{"compound": "Sr3Y2Pd5", "space_group": "P4/mmm", "method": "r²SCAN", "E_f [eV atom⁻¹]": -0.69}
{"compound": "Nd4O4Se3", "space_group": "Amm2, No. 38", "method": "r²SCAN", "K0 [GPa]": 88}
{"compound": "Ag/H/1-layer Si/GaP(110)", "method": "GGA-PBEsol", "log10 of the mid-gap state density [per eV and cm²]": 13.60, "ideal work of separation [J/m2]": 0.282}
{"compound": "Zr8P9Se7", "space_group": "P4mm, No. 99", "method": "r2SCAN+rVV10", "net magnetization [μ_B/atom]": 0.00}